chalcopyrite MgSiP₂, uniaxially strained by -3% along [110] by DFT-r2SCAN => average electron effective mass 0.34 mₑ